First-principles data

| Crystal | Symmetry | Method | Remark | Energy relative to the composition-weighted average of ZrPtZnIn and ZrPdZnIn in their F$\bar{4}$3m forms [meV/atom] |
|---|---|---|---|---|
| Zr3PdPt2Zn3In3 | Imm2 | BEEF-vdW | doubtful: it includes the strain energy of another functional's geometry | -1.434 |